Simulation summary

| formula | symmetry | system | functional | calculated minimum direct energy gap [eV] |
|---|---|---|---|---|
| monoclinic NbAlO$_{4}$ | C2/m | +1.5% uniaxial strain along [010] | evGW0@PBEsol | 6.396 |
| ScCs$_{2}$Br$_{5}$ | P4/mmm | - | r²SCAN | 3.195 |
| AlScYLaO$_{6}$ | R3 | -1% uniaxial strain along [11-20] | HSE06 | 6.118 |
| Sc$_{2}$Sb$_{2}$Se$_{3}$Te$_{3}$ | Pm | at 1 GPa | HSE06+D3 | 0.727 |